[r²SCAN] Sc3Pd4Ge (scandium palladium germanide) (space group Im-3m, cubic): D_calc = 7.69 g/cm³, energy relative to the most stable decomposition products = 208 meV atom⁻¹, cohesive energy of the solid = 4.78 eV/atom, N(EF) = 0.62 per eV per atom
[r²SCAN] intermetallic Fe3Ni (space group P4/nmm, tetragonal): D_calc = 8.16 g/cm³, energy relative to the most stable decomposition products = 44 meV atom⁻¹, cohesive energy of the solid = 4.68 eV/atom, N(EF) = 0.84 per eV per atom
[r²SCAN] intermetallic EuCo5 (space group Cmcm, orthorhombic): D_calc = 8.25 g/cm³, energy relative to the most stable decomposition products = 57 meV atom⁻¹, cohesive energy of the solid = 4.25 eV/atom, N(EF) = 0.51 per eV per atom
[r²SCAN] TlVO3 (thallium vanadium oxide) (space group Pbcm, orthorhombic): D_calc = 6.05 g/cm³, energy relative to the most stable decomposition products = 2 meV atom⁻¹, cohesive energy of the solid = 5.16 eV/atom [experiment: density 6.09 g/cm³ (290 K)]
[r²SCAN+rVV10] Cs2SiSb2 (space group C2/c): D_calc = 4.34 g/cm³, energy relative to the most stable decomposition products = 41 meV atom⁻¹, cohesive energy of the solid = 2.84 eV/atom
[r²SCAN] Ti2Au3C (titanium gold carbide) (space group P-3m1, trigonal): D_calc = 12.68 g/cm³, cohesive energy of the solid = 5.10 eV/atom, N(EF) = 0.464 per eV per atom
[r²SCAN] Ba4H6Lu3NaO6 (space group P2_1/c, monoclinic): D_calc = 6.26 g/cm³, energy relative to the most stable decomposition products = 18 meV atom⁻¹, cohesive energy of the solid = 4.80 eV/atom
[r²SCAN+rVV10] CdGaSbTe (space group R3m, rhombohedral): D_calc = 5.72 g/cm³, energy relative to the most stable decomposition products = 42 meV atom⁻¹, cohesive energy of the solid = 2.73 eV/atom
[r²SCAN] InGaAsP (space group R3m): D_calc = 4.97 g/cm³, energy relative to the most stable decomposition products = 44 meV atom⁻¹, cohesive energy of the solid = 3.29 eV/atom
[r²SCAN] Pt2Nb11N10 (space group R3m): D_calc = 9.68 g/cm³, energy relative to the most stable decomposition products = 58 meV atom⁻¹, cohesive energy of the solid = 6.84 eV/atom, N(EF) = 0.17 per eV per atom
[r²SCAN+rVV10] tetragonal CaO3Ti perovskite: D_calc = 4.07 g/cm³, energy relative to the most stable decomposition products = 19 meV atom⁻¹, cohesive energy of the solid = 6.63 eV/atom [experiment: CaO3Ti (Pnma): density 3.98 g/cm³ (298 K)]
[r²SCAN] Ti3RuO8 (space group Pmmm): D_calc = 4.92 g/cm³, energy relative to the most stable decomposition products = 44 meV atom⁻¹, cohesive energy of the solid = 6.33 eV/atom